## initially bare Si0.5Ge0.5(100), with buckled dimers (p(2×2)), after adsorbing 6.5 Br per nm², removal of one surface atom as GeBr4(g), 1.23 nm² cell
rev-vdW-DF2//r2SCAN+rVV10 results
remark: not checked against measurements; an upper bound; one random arrangement of the alloy
removal energy (at the easiest site found, with any ligands taken from the surface): 6.01 eV

## amorphous HfO2 with 6.7 OH/nm², reaction [CH3S]* + Hf(NMe2)4 → NMe2* + [CH3S]Hf(NMe2)3 (Hf(NMe2)4 = tetrakis(dimethylamido)hafnium) at a full inhibitor layer of methanethiol (bound by MeSH + OH* → CH3S* + H2O; 3.3 per nm²), 1.19 nm² cell, gas at 10 Pa
transition-state theory on r2SCAN+rVV10 results
remark: not checked against measurements; from a constrained structure, not a true saddle; one patch of a glass that a learned potential made; the products lie above the transition state; with estimated vibrations
log10 of the prefactor of the reaction from the adsorbed state in s⁻¹ (250 °C): 13.1
log10 of the rate constant of the reaction from the adsorbed state in s⁻¹ (250 °C): 6.0

## diamond cubic Si (Fd-3m), Ge on Si's site next to a vacancy of Si, charge -1, spin 3/2, about C3v symmetry, nucleus: Si with 3 Si at 2.35 to 2.37 Å and 1 Ge at 2.44 Å, 4.37 Å from the atom with the most spin, mean of 3 alike
hybrid DFT (HSE06) results
remark: the ground state is unsure
net spin on the atom (in its Voronoi cell): 0.067 electrons
net s spin on the atom (in its PAW sphere): 0.005 electrons
net p spin on the atom (in its PAW sphere): 0.020 electrons
net d spin on the atom (in its PAW sphere): 0.002 electrons

## amorphous InGaZnO4, Ga atom (bonded to 4 O; 3.11 Å from the defect) at an O vacancy (charge +2; the missing O was bonded to 2 In and 1 Zn; nearest metals Zn at 2.1 Å, In at 2.2 Å, In at 2.4 Å, Ga at 3.1 Å and Ga at 3.4 Å)
HSE06 on r2SCAN geometries results
remark: such values missed their lab check; a learned potential made the glass
quadrupole coupling C_Q of ⁷¹Ga: -13.2 MHz

## wurtzite ZnO (P63mc), Sb on Zn's site, charge +2, spin 1/2, about C3v symmetry
PBEsol on HSE06 geometries results
remark: this charge is never the stable one
net spin on all the O atoms: 0.71 electrons
net spin on all the Sb atoms: 0.19 electrons
net spin on all the Zn atoms: 0.10 electrons

## N at the coincidence interface of Rh(111) with Ti-terminated TiN(111), one solute atom per 1.00 nm², matched at 16:13 surface cells, rotated by 13.9°, TiN strained by -0.4% and -0.4%
RPBE results
remark: the same calculation in r2SCAN missed its lab check; an idealized interface, with no sites tried inside the TiN; the conductor would break within itself first
Rice-Wang change in the work of separation per solute atom (negative if embrittling) (solute on the TiN fracture surface): -2.34 eV

## alpha-quartz silicon(IV) oxide, Hf–vacancy defect pair (HfSi–VO), net spin 0 μB at charge +2 and 1 μB at charge +1, in a metastable form at charge +1
DFT (r2SCAN) results
remark: it has rearranged away from the named sites; one charge is never the lowest (negative U); an unsure charge correction
mass-weighted displacement ΔQ between the charge states (+2/+1): 23.74 amu^½ Å
largest displacement of an atom between the charge states (+2/+1): 1.69 Å

## Mo_5 on bare CoSi2(111) terminated by a Si-Co-Si trilayer, lowest form found, unreacted with the surface
RPBE results
remark: the same calculation in r2SCAN+rVV10 missed its lab check; a much lower form may have been missed; a larger cell may hold a lower, longer shape; rests on an intact structure that is metastable against reacting with the surface; a cluster reacted with the surface in this method; the flat form isn't level
energy to split into adsorbed clusters of 3 and 2 atoms: 1.23 eV

## amorphous Si3N4 with 4.3 NH2 and 4.3 NH per nm², reaction N-[C2H6ClSi]* + Ru(EtCp)2 → N-Ru(EtCp)* + [C2H6ClSi]EtCp (Ru(EtCp)2 = bis(ethylcyclopentadienyl)ruthenium) at a full inhibitor layer of dichlorodimethylsilane (bound by SiMe2Cl2 + H* → SiC2H6Cl* + HCl; 2.6 per nm²), 1.16 nm² cell, gas at 10 Pa
transition-state theory on r2SCAN+rVV10 results
remark: not checked against measurements; from a constrained structure, not a true saddle; its edge-sharing tetrahedra may be unusually reactive; one patch of a glass that a learned potential made; the slab has a lower form; with estimated vibrations
log10 of the prefactor of the reaction from the adsorbed state in s⁻¹ (250 °C): 12.9
log10 of the rate constant of the reaction from the adsorbed state in s⁻¹ (250 °C): -46.1

## Al atom migration along the coincidence-matched Cu(111)/TiN(111) heterointerface with N-terminated TiN, matched at 4:3 surface cells, rotated by 30°, TiN strained by -2.4% and -2.4%
DFT (r2SCAN) results
remark: this method missed its lab check; an idealized interface
migration barrier of the pair of substitutional Al and a vacancy on Cu sites (along [-101]): 0.82 eV
migration barrier of the pair of substitutional Al and a vacancy on Cu sites (along [1-21]): 0.82 eV

## Cl substituting for W at the coincidence interface of tetragonal WSi2(110) with Ti-terminated TiN(111), one solute atom per 0.71 nm², matched at 4:9 surface cells, rotated by 0.2°, TiN strained by 1.2% and 0.4%
DFT (r2SCAN) results
remark: not checked against measurements; an idealized interface, with no sites tried inside the TiN; the conductor would break within itself first
free-surface segregation energy from a substitutional site in bulk WSi2 (negative if bound) (solute on the WSi2 fracture surface): -6.96 eV

## gaseous Sr(OtBu)2
PBE0-D3(BJ) results
dipole moment: 4.19 D
HOMO energy: -6.32 eV
computed HOMO-LUMO gap: 4.92 eV
zero-point energy: 652.4 kJ/mol
standard entropy at 298 K: 545 J/(mol K)
harmonic wavenumber of the strongest infrared band: 1243 cm-1

## gas-phase dissociative electron attachment e⁻ + SnF4(PMe3) → SnF4⁻ + PMe3
r2SCAN-D4//ωB97X-D3(BJ) results
remark: not checked against measurements
thermochemical threshold energy at 0 K: -1.03 eV

## decomposition of surface-bound CFO to surface-bound CF and oxygen adatom on Ir(211)
optB88-vdW//rev-vdW-DF2 results
remark: the same calculation in rev-vdW-DF2 missed its lab check
activation barrier from the adsorbed reactant: 1.65 eV

## theta-aluminium oxide, Mg–H defect pair (Mg_Al–H_i), in its lowest form at each charge
HSEsol results
remark: not checked against measurements
lowest principal value of the elastic dipole (positive if it expands the crystal) (charge 0): 2.4 eV
middle principal value of the elastic dipole (positive if it expands the crystal) (charge 0): 9.7 eV
highest principal value of the elastic dipole (positive if it expands the crystal) (charge 0): 11.6 eV

## zirconium(III) nitride (Fm-3m, No. 225), in tension along [100], other stresses relaxed
DFT (PBEsol) results
remark: past the first instability in r2SCAN
true tensile stress (at 10% tensile strain): 30.8 GPa
true tensile stress (at 12.5% tensile strain): 31.5 GPa
true tensile stress (at 15% tensile strain): 30.8 GPa